Computed values

PBEsol run on NiFe3B2 (Fmm2, no. 42), (110) surface, 7.2 Å thick film finished: density of states within about 0.2 eV of the Fermi level = 0.701 states/eV per atom, spin polarisation near the Fermi level = -30.99 %, largest spin moment on one atom = 2.637 μB
r2SCAN run on nickel carbide (Ni3C) (R-3c, no. 167) (remark: doubtful: it includes the strain energy of another functional's geometry) finished: formation energy = 0.0 eV per atom; vs measured: Ni3C (hexagonal, R-3c): formation enthalpy = 36 kJ/mol (298 K)
PBEsol run on FeLiP (P4/nmm, no. 129), neutral missing Li atom (v_Li), supercell of 24 atoms finished: density of states within about 0.4 eV of the Fermi level = 0.710 states/eV per atom
PBE+D3(BJ) run on TiPbCl3I3 (P3, no. 143), sheet, layer count 1 finished: ionization energy = 6.3 eV
RPBE+D3 run on anti-ThCr2Si2-type BiLa2O2, (100) surface, 6.1 Å thick film (remark: doubtful) finished: density of states within about 0.2 eV of the Fermi level = 0.240 states/eV per atom
PET-OMAD-S (machine-learned potential) run on ZnCd4Se5 (Cm, no. 8) finished: elastic Debye temperature = 194.2 K
PBE+D3(BJ) run on H6AlO4Cl (C2/c), S substituting for Cl, 1 in 4 finished: net spin moment of the cell = 1 μB, largest spin moment on one atom = 0.848 μB
rev-vdW-DF2 run on WMoSe2Te2 (P3m1), neutral Se-on-Mo antisite, 24-atom cell, from the pure elements finished: formation energy = 3.9 eV